First-principles data

With PBEsol, we obtain for AlInN5Sc2Y (No. 8) a reciprocal of the direction-averaged inverse hole effective mass of 0.643 m₀, a Voigt–Reuss–Hill shear modulus of 110.0 GPa, an E_Hill of 276.4 GPa, an ω_max(Γ) of the simulation cell of 635.7 cm⁻¹, an isotropic Poisson ratio (VRH) of 0.257 and a longitudinal acoustic velocity (polycrystalline average) of 7.745 km s⁻¹.
With r²SCAN, we obtain for Al6AsBP6 (No. 160) a lattice constant a of 3.810 Å, a c lattice constant of 65.73 Å, a mass per unit volume of 2.613 g/cc and a ⟨dNN⟩ of 2.294 Å.
With r²SCAN, we obtain for Cl4HgNa2 (No. 65) a mass per unit volume of 3.644 g/cc, a ⟨dNN⟩ of 2.723 Å, a lattice constant a of 7.952 Å, a cell parameter along the b axis of 11.25 Å, a c lattice constant of 3.957 Å and a mean Cl–neighbor distance (4 nearest neighbors) of 2.768 Å.
With PBEsol+D3(BJ), we obtain for NaLiIn2Te4 (I-4) (+4.5% shear strain between [001] and [100]) an E_strain of 1.533 meV atom⁻¹ and a shearing stress (τ) of 0.335 GPa.